Simulation summary

Task: estimate the r2SCAN result for ScRuAgIn (F-43m).
Answer: V/N 17.6 Å³/atom

Task: estimate the r2SCAN result for Cu2PdSnS4 (I-42m).
Answer: mean Bader atomic volume of copper 13.3 Å³, mean Bader atomic volume of palladium 20.1 Å³, mean Bader atomic volume of tin 19.1 Å³ and mean Bader atomic volume of sulfur 23.2 Å³

Task: estimate the r2SCAN result for ScHfNiPt (F-43m).
Answer: E$_{form}$ -0.80 eV/atom

Task: estimate the r2SCAN result for Ge$_5$Si$_2$Sr$_4$ (P2/m).
Answer: EFG V$_{zz}$ (Si) 1.07 ×10²¹ V/m² and electric field gradient asymmetry η at the silicon nucleus 0.93

Task: estimate the r2SCAN result for Pd$_2$SnY (Fm-3m).
Answer: bandgap calculated with spin–orbit coupling (SOC) 0.00 eV
In the lab, Pd2SnY (Fm-3m) shows a band gap of 0 eV (D0_3 (BiF3 type), a metal, no gap).

Task: estimate the r2SCAN result for B$_5$Pd$_2$Pt$_{12}$ (C2/m).
Answer: (ρλ)_max (worst transport axis) 26.0 ×10⁻¹⁶ Ω m²

Q: What does r2SCAN give for CrHf$_6$Ru$_5$ (Immm)?
A: The Bader partial charge averaged over Hf sites is 1.49 e, the Bader partial charge averaged over Cr sites is -0.37 e and the Bader partial charge averaged over Ru sites is -1.71 e.

Task: estimate the r2SCAN result for CGaSr (C2/m).
Answer: V/N 22.3 Å³/atom

Q: What does r²SCAN+U give for CoCrMg$_{14}$O$_{16}$ (P4/mmm)?
A: The Bader partial charge averaged over Mg sites is 1.74 e, the Bader partial charge averaged over Co sites is 0.98 e, the Bader partial charge averaged over Cr sites is 1.64 e and the Bader partial charge averaged over O sites is -1.69 e.

Q: What does r²SCAN+SOC give for CsFSe$_2$Zr (P2$_1$/m)?
A: The VB spin splitting is 0.00 meV, the valence-band spin-splitting coefficient α is 0.00 eV Å, the spin-orbit-induced spin splitting in the conduction band is 0.00 meV and the conduction-band spin-splitting constant α is 0.00 eV Å.

Task: estimate the r2SCAN result for GaNi$_4$Rh (P-1).
Answer: Ni–Ga nearest-neighbor distance 2.45 angstrom, minimum Ni–Ni interatomic distance 2.47 angstrom and Ni–Rh nearest-neighbor distance 2.53 angstrom

Task: estimate the r2SCAN result for InRh$_4$Sc$_3$ (R-3m).
Answer: Sc 3d PDOS at E$_F$ (states/eV/Sc atom) 0.22, Rh 4d PDOS at E$_F$ (states/eV/Rh atom) 0.10, In 5s PDOS at E$_F$ (states/eV/In atom) 0.012 and In 5p PDOS at E$_F$ (states/eV/In atom) 0.27

Task: estimate the r²SCAN+rVV10 result for TlZnBr3 (P1).
Answer: hole effective mass m$_h$* at 18° to the [1−10] axis 1.7 m0, hole effective mass m$_h$* at 15° to the [111] axis 3.8 m0 and hole mass 29° off the (010) normal 7.3 m0

Task: estimate the r2SCAN result for Bi$_3$Cu$_2$O$_{14}$Sb$_3$ (R-3m).
Answer: magnetic moment per atom 0.09 μB per atom

Q: What does r2SCAN give for Au$_3$In$_4$La (P4/mmm)?
A: The DOS at E$_F$ with SOC is 0.41 per eV per atom.

Q: What does r²SCAN+rVV10 give for AsBa$_2$GaTe$_5$ (Pnma)?
A: The n(As 4s) per atom summed over filled states is 1.9, the occupied As 4s band center relative to the valence band maximum is -10.21 eV, the n(As 4p) per atom summed over filled states is 3.0, the occupied As 4p band center relative to the valence band maximum is -3.20 eV, the n(Te 5s) per atom summed over filled states is 1.8 and the occupied Te 5s band center relative to the valence band maximum is -10.08 eV.

Task: estimate the r²SCAN+rVV10 result for CsScGeBr6 (P312).
Answer: splitting of the top two valence bands 0.91 eV

Task: estimate the r2SCAN result for AlAu$_4$Ge$_3$La$_2$ (P-4m2).
Answer: mean Bader atomic volume of lanthanum 22.3 Å³, mean Bader atomic volume of gold 25.3 Å³, mean Bader atomic volume of aluminum 9.3 Å³ and mean Bader atomic volume of germanium 17.9 Å³

Task: estimate the r2SCAN result for AuBPt$_3$ (C2/m).
Answer: imaginary part of the interband dielectric function at 3 eV 11 and imaginary part of the interband dielectric function at 5 eV 8.1

Task: estimate the r²SCAN shifted to the HSE06 gap result for BrRhS (F-43m).
Answer: 589 nm absorption coefficient due to k-conserving transitions 0.12 per μm and maximum theoretical PV efficiency for a 0.5-micrometer-thick absorber (direct absorption only) 16.3 %

Task: estimate the r2SCAN result for Ca$_2$O$_8$Tc$_3$ (C2/m).
Answer: electron effective mass 12.00 m0

Q: What does r2SCAN give for MnPaO5 (C2/c)?
A: The (ρλ)_max (worst transport axis) is 72.4 ×10⁻¹⁶ Ω m² and the degree of spin polarization of the current is 100 %.

Q: What does r2SCAN give for CsH$_2$NO$_3$S (P2$_1$/c)?
A: The calculated smallest valence-to-conduction band separation at the same k-point is 5.99 eV.

Task: estimate the r2SCAN result for AgAu$_7$Ba$_2$ (P-4m2).
Answer: Bader partial charge averaged over Ba sites 1.42 e, Bader partial charge averaged over Ag sites 0.06 e and Bader partial charge averaged over Au sites -0.42 e